DFT results

Formula; Space group; System; Functional; Remark; Result; measured
Al2CS; I-42d, #122; -; rMS-RPBEl; -; CBM effective mass 0.32 m₀; -
Al2Br2STe; P-1, #2; -; optB88-vdW; -; "G_Hill 8.23 GPa; Young's modulus (Voigt–Reuss–Hill average) 20.92 GPa; highest phonon frequency at q = 0 for the cell used in the calculation 470.2 cm⁻¹; Poisson's ratio ν_H in the Hill approximation 0.271"; -
CdMg2S2Se2Zn; Amm2, #38; -; OFR2; -; volume per atom 23.7 Å³/atom; -
Se5SnZn4; I4/mmm, #139; -; DFT (r2SCAN); -; E_f -0.47 eV atom⁻¹; -
BaN2Sn; I-42d, #122; -; rSCAN; -; CBM effective mass 0.32 m₀; -
KNO3; R3m, #160; (10-10) biaxial strain, ε = +0.5%; DFT (PBEsol); -; frequency of the lowest Γ-point optical mode (negative values denote imaginary frequencies) 91.24 cm⁻¹; -
Hg4SSe2Te; Pm, #6; -; DFT (r2SCAN); -; mean bond length at the Hg site for 4-fold coordination 2.698 Å; -
ordered Ta0.5Nb0.5As2; Cm, #8; uniaxially strained by -1.5% along [001]; MACE-MPA-0 (machine-learned potential); -; "strain-induced change in total energy 2.348 meV/atom; applied uniaxial stress (σ > 0 for tension) -2.722 GPa"; -
Al2GaSb3; R3, #146; -; optB88-vdW; -; theoretical bandgap 0.35 eV; -
TlAlPAs; Cc; -; MACE-MPA-0 (machine-learned potential); -; frequency of the lowest Γ-point optical mode (negative values denote imaginary frequencies) 53.19 cm⁻¹; -
NiPd5Ag2; P2/m; -; PET-OMat-S (machine-learned potential); without LO-TO splitting; maximum zone-center phonon frequency (no LO-TO splitting) 221 cm⁻¹; -
Ag2ZnGeS3Se; Cm; -; hybrid DFT (HSE06); without LO-TO splitting; maximum zone-center phonon frequency (no LO-TO splitting) 375 cm⁻¹; -
LaY3Co4; Imm2; -; DFT (r2SCAN); -; mean bond length at the Y site for 6-fold coordination 2.913 Å; -
PdSe2; P21/c, #14; +2% biaxial strain parallel to (001), zero out-of-plane strain; LDA (VWN); -; theoretical bandgap 0.00 eV; PdSe2 (orthorhombic, Pbca): band gap 0.4 eV (polycrystal, thermal gap, p-type)
C2N2TaTi3; P-6m2, #187; -; DFT (r2SCAN); -; E_f -1.26 eV atom⁻¹; -
fluorite-type NiSi2; -; (110) biaxial strain, ε = +1.5%; DFT (r2SCAN); -; frequency of the lowest Γ-point optical mode (negative values denote imaginary frequencies) 293.7 cm⁻¹; -
O1-NiO2; -; [1-100], [0001] shear strain component = +2.4%; rVV10; doubtful: it relaxed to a cell whose proportions differ from the given one's by over 8%; frequency of the lowest Γ-point optical mode (negative values denote imaginary frequencies) 471.4 cm⁻¹; -
ordered Sn0.4Si0.1Ge0.5; R3m, #160; 0.5 GPa; DFT (r2SCAN); -; DOS near E_F (about ±0.2 eV) 0.068 states/eV per atom; -
Cd3Hg3Se2Te4; Cm; -; DFT (r2SCAN); -; "a-axis length 16.82 Å; b-axis lattice constant 4.548 Å; unit-cell edge length c 10.81 Å; crystal density 6.704 g cm⁻³; mean distance to the closest neighbouring atom 2.742 Å; angle between the a and c axes of the conventional cell 105.7 degrees"; -
B3 MgSe; -; (110) biaxial strain, ε = +2%; DFT (PBEsol); -; volume per atom 26.7 Å³/atom; -
InN4ScY2; P4mm, #99; -; SCAN; -; volume per atom 13.4 Å³/atom; -
AlN4Sc2Y; R-3m, #166; +1.6% biaxial strain parallel to (10-10), zero out-of-plane strain; PET-OMat-S (machine-learned potential); -; "strain-induced change in total energy 8.194 meV/atom; direction-averaged in-plane stress σ_ip (positive for tension) 6.832 GPa"; -
BaSi2Zn2; I4/mmm, #139; -; hybrid DFT (HSE06); -; theoretical bandgap 0.00 eV; -
Mg2NiPd; P4/mmm, #123; -; DFT (r2SCAN); doubtful; Fermi velocity averaged over the Fermi surface 6.125 10⁵ m/s; -